First-principles data

With optB86b-vdW, we obtain for ordered Sn0.5Ge0.5 [#187] a density of states N(E) averaged over approximately E_F ± 0.2 eV of 0.051 states/eV per atom.
Calculations on HfGe [#63] with WC yield a density of states N(E) averaged over approximately E_F ± 0.2 eV of 0.341 states/eV per atom.
With SOGGA, we obtain for TiZn2Si [#123] (-2% biaxial strain in the (001) plane) a density of states N(E) averaged over approximately E_F ± 0.2 eV of 0.323 states/eV per atom, a Fermi velocity averaged over the Fermi surface of 5.996 10⁵ m/s, an elastic strain energy of 10.79 meV atom⁻¹ and an average of the two in-plane principal stresses (tension taken as positive) of -6.297 GPa.
With MGGAC, we obtain for YScAu2Ga2 [#164] (on the lattice of YScCu2Ga2) a density of states N(E) averaged over approximately E_F ± 0.2 eV of 0.333 states/eV per atom.